Ba₃Cd₂Pd₂ (space group Immm)
functional: PET-OMat-S (machine-learned potential)
remark: without LO-TO splitting
highest optical phonon frequency at Γ: 127 1/cm

Cd2GeSiP4 (space group I-4)
functional: SevenNet-l3i5 (machine-learned potential)
remark: without LO-TO splitting
highest optical phonon frequency at Γ: 423 1/cm

Au₂Ga₇Sc (space group I4/mmm)
functional: SevenNet-0 (machine-learned potential)
remark: without LO-TO splitting
highest optical phonon frequency at Γ: 174 1/cm

Ca₃O₃Ta₂Te₄ (space group P6₃)
functional: DFT (PBEsol)
remark: without LO-TO splitting
highest optical phonon frequency at Γ: 780 1/cm

CGe₃Hf₂Si₂ (space group Cmm2)
functional: PET-OMAD-S (machine-learned potential)
remark: without LO-TO splitting
highest optical phonon frequency at Γ: 740 1/cm

Sc₂SnTe (space group I4̄2d)
functional: DFT (PBEsol)
remark: without LO-TO splitting
highest optical phonon frequency at Γ: 232 1/cm

Al₇PSb₆ (space group I4̄m2)
functional: PET-OMat-S (machine-learned potential)
remark: without LO-TO splitting
highest optical phonon frequency at Γ: 364 1/cm

C₁₈H₁₀Te₄ (space group P1̄)
functional: r2SCAN+D3(BJ)
remark: without LO-TO splitting
highest optical phonon frequency at Γ: 3207 1/cm

B₂C₈CdN₈ (space group P3̄m1)
functional: PET-MAD-S 1.6+D3(BJ) (machine-learned potential)
remark: without LO-TO splitting
highest optical phonon frequency at Γ: 2194 1/cm

CoFe₄Pt₃ (space group C2/m)
functional: SevenNet-l3i5 (machine-learned potential)
remark: without LO-TO splitting
highest optical phonon frequency at Γ: 335 1/cm

NbSi₈Ta₆Zr₃ (space group P1)
functional: MACE-MPA-0 (machine-learned potential)
remark: without LO-TO splitting
highest optical phonon frequency at Γ: 457 1/cm

FePbTi (space group P6₃/mmc)
functional: PET-OMat-S (machine-learned potential)
remark: not the ground state; without LO-TO splitting
highest optical phonon frequency at Γ: 242 1/cm

C₅H₄N₂O₃Se₂ (space group P1̄)
functional: rVV10
remark: without LO-TO splitting
highest optical phonon frequency at Γ: 3459 1/cm

Ag₃TiZr₂ (space group P4/mmm)
functional: DFT (PBEsol)
remark: without LO-TO splitting
highest optical phonon frequency at Γ: 211 1/cm

CuF₆Rb (space group R3̄m)
functional: DFT (PBEsol)
remark: without LO-TO splitting
highest optical phonon frequency at Γ: 633 1/cm

NbRu₂V₃ (space group P4/mmm)
functional: DFT (r2SCAN)
remark: without LO-TO splitting
highest optical phonon frequency at Γ: 302 1/cm